* enargite Cu$_{3}$AsS$_{4}$, +1% biaxial strain in the (100) plane, other dimensions held: r2SCAN energy relative to the unstrained cell 2.169 meV/atom, mean in-plane stress, positive in tension 1.872 GPa
* Cu$_{4}$Ni$_{2}$Sn$_{3}$Sb$_{3}$ (R32), +2% biaxial strain in the (11-20) plane: PBEsol (remark: doubtful) energy relative to the unstrained cell 6.483 meV/atom
* AgCuCdSnSeS$_{3}$ (P1), +1.5% biaxial strain in the (010) plane: PBEsol energy relative to the unstrained cell 2.333 meV/atom, mean in-plane stress, positive in tension 1.083 GPa
* potassium lanthanum sulfide (R$\bar{3}$m), -1.5% uniaxial strain along [1-100]: PET-OMat-S (machine-learned potential) energy relative to the unstrained cell 1.352 meV/atom, uniaxial stress, positive in tension -0.964 GPa
* magnesium cyanamide (R$\bar{3}$m), +2% biaxial strain in the (11-20) plane: r2SCAN energy relative to the unstrained cell 7.659 meV/atom, mean in-plane stress, positive in tension 5.798 GPa
* dihafnium sulfide (P6$_{3}$/mmc), +0.75% biaxial strain in the (0001) plane: MACE-MPA-0 (machine-learned potential) energy relative to the unstrained cell 2.278 meV/atom, mean in-plane stress, positive in tension 2.440 GPa
* ordered AlP$_{0.25}$As$_{0.75}$ (Pmm2), -3% uniaxial strain along [001]: PBEsol energy relative to the unstrained cell 4.463 meV/atom, uniaxial stress, positive in tension -2.031 GPa
* Ge$_{3}$Si$_{11}$ (R3m), +0.8% uniaxial strain along [1-100]: Tersoff (force field) energy relative to the unstrained cell 0.580 meV/atom, uniaxial stress, positive in tension 1.134 GPa
* SnGeSiO$_{6}$ (P312), -1.5% biaxial strain in the (0001) plane: r2SCAN energy relative to the unstrained cell 7.367 meV/atom, mean in-plane stress, positive in tension -8.349 GPa
* Ga$_{3}$P$_{2}$As (P3m1), +3% biaxial strain in the (0001) plane: r2SCAN energy relative to the unstrained cell 21.03 meV/atom, mean in-plane stress, positive in tension 5.192 GPa
* ordered Mg$_{0.5}$Cd$_{0.25}$Zn$_{0.25}$Te (Pmm2), +1.12% shear strain between [010] and [100]: PET-OMAD-S (machine-learned potential) energy relative to the unstrained cell 0.100 meV/atom, shear stress 0.091 GPa
* RbBrF$_{2}$ (P6$_{3}$/mmc), -2% biaxial strain in the (0001) plane: SevenNet-0 (machine-learned potential) energy relative to the unstrained cell 1.292 meV/atom, mean in-plane stress, positive in tension -0.360 GPa
* ordered Si$_{0.5}$Ge$_{0.25}$Sn$_{0.25}$ (R3m), +2.4% biaxial strain in the (0001) plane: PET-MAD-S 1.6 (machine-learned potential) energy relative to the unstrained cell 11.79 meV/atom, mean in-plane stress, positive in tension 3.150 GPa
* SnB2TiS6 (R-3), +0.5% biaxial strain in the (0001) plane: LDA energy relative to the unstrained cell 0.282 meV/atom, mean in-plane stress, positive in tension 0.582 GPa
* aluminium sulfide (C2/m), -3% biaxial strain in the (001) plane, other dimensions held: rVV10 energy relative to the unstrained cell 17.43 meV/atom, mean in-plane stress, positive in tension -4.367 GPa
* delafossite silver gallium oxide (R$\bar{3}$m), -3% biaxial strain in the (0001) plane: vdW-DF-C09 energy relative to the unstrained cell 22.14 meV/atom, mean in-plane stress, positive in tension -10.37 GPa
* ordered Hf$_{0.5}$Zr$_{0.5}$O$_{2}$ (I$\bar{4}$m2), -1.5% biaxial strain in the (001) plane: r2SCAN energy relative to the unstrained cell 5.899 meV/atom, mean in-plane stress, positive in tension -4.327 GPa
* Mg4ZnS2Se3 (Imm2), -0.75% biaxial strain in the (001) plane: r2SCAN energy relative to the unstrained cell 0.480 meV/atom, mean in-plane stress, positive in tension -0.430 GPa
* Al5P2As2Bi (R3m), -0.5% biaxial strain in the (0001) plane: PET-OMAD-S (machine-learned potential) energy relative to the unstrained cell 0.499 meV/atom, mean in-plane stress, positive in tension -0.696 GPa
* TiPtNiZn (I$\bar{4}$m2), -2.25% uniaxial strain along [100], other dimensions held: HSE06 energy relative to the unstrained cell 4.941 meV/atom, uniaxial stress, positive in tension -5.336 GPa
* scheelite SrWO4 (I41/a), +1.5% uniaxial strain along [110], other dimensions held: PBEsol energy relative to the unstrained cell 1.290 meV/atom, uniaxial stress, positive in tension 1.855 GPa
* magnesium selenide (P4$_{2}$/mnm), +1.12% shear strain between [001] and [110]: r2SCAN+rVV10 energy relative to the unstrained cell 0.145 meV/atom, shear stress 0.160 GPa
* monoclinic AgCNS, +4.5% shear strain between [010] and [100]: PBEsol energy relative to the unstrained cell 1.888 meV/atom, shear stress 0.770 GPa
* cobalt monoboride (Pnma), +3% biaxial strain in the (010) plane, other dimensions held: HSEsol energy relative to the unstrained cell 31.21 meV/atom, mean in-plane stress, positive in tension 21.28 GPa
* BaPdO$_{3}$ (P6$_{3}$mc), +2.4% uniaxial strain along [11-20]: BLYP energy relative to the unstrained cell 2.383 meV/atom, uniaxial stress, positive in tension 1.905 GPa
* NiCoO$_{2}$ (R$\bar{3}$m), +1.2% biaxial strain in the (0001) plane: MACE-MPA-0 (machine-learned potential) energy relative to the unstrained cell 1.993 meV/atom, mean in-plane stress, positive in tension 2.370 GPa
* aluminum nitride, -0.5% uniaxial strain along [0001]: PBEsol energy relative to the unstrained cell 0.250 meV/atom, uniaxial stress, positive in tension -1.524 GPa
* 4H-germanium (P6$_{3}$/mmc), -1.6% uniaxial strain along [11-20]: SG4 energy relative to the unstrained cell 2.278 meV/atom, uniaxial stress, positive in tension -2.002 GPa
* Ba$_{2}$HfS$_{4}$ (I4/mmm), -0.75% biaxial strain in the (001) plane: PBEsol energy relative to the unstrained cell 1.377 meV/atom, mean in-plane stress, positive in tension -1.125 GPa
* double perovskite Ba$_{2}$ScSbO$_{6}$, +0.75% biaxial strain in the (001) plane: SCAN energy relative to the unstrained cell 1.388 meV/atom, mean in-plane stress, positive in tension 2.308 GPa
* InGaAl2N4 (I-42m), +2.4% biaxial strain in the (001) plane, other dimensions held: PBEsol energy relative to the unstrained cell 15.37 meV/atom, mean in-plane stress, positive in tension 8.711 GPa
* ordered Cs$_{0.5}$K$_{0.25}$Rb$_{0.25}$CaSb (I4mm), -1.5% uniaxial strain along [100]: MACE-MPA-0 (machine-learned potential) energy relative to the unstrained cell 0.948 meV/atom, uniaxial stress, positive in tension -0.497 GPa